## MgY2Zn (Fm-3m)
HISS results
remark: without LO-TO splitting
highest phonon wavenumber at q = 0 (without LO–TO splitting): 238 cm⁻¹

## Mg₂In (I4/mmm)
rev-vdW-DF2 results
formation energy: -0.06 eV atom⁻¹

## VTiSi2C4 (P3m1)
HSE06 results
remark: doubtful: the average over energy may be far from the value at the Fermi level itself, and can even change the other way
DOS within ~0.2 eV of E_F: 0.156 states/eV per atom

## Lu₂S₂Te (Immm)
optB88-vdW results
computed electronic band gap: 1.59 eV

## gamma-tungsten trioxide, +1% axial strain in the [010] direction
HSE06 results
remark: doubtful: the cells may differ in a second way, such as a distortion that only some of them made, so their differences needn't come from the stated change; without LO-TO splitting
highest phonon wavenumber at q = 0 (without LO–TO splitting): 1115 cm⁻¹

## MgAu3In2 (P-3m1)
PBEsol results
remark: doubtful: it relaxed to a cell whose proportions differ from the given one's by over 8%
ρλ product along [001]: 10.31 10⁻¹⁶ Ω m²

## In₅As₃O₃ (Pmm2)
SOGGA results
formation energy: -0.57 eV atom⁻¹

## BiSbAs2 (R3m), +1% uniaxial strain along [1-100]
HSEsol results
DOS within ~0.2 eV of E_F: 0.097 states/eV per atom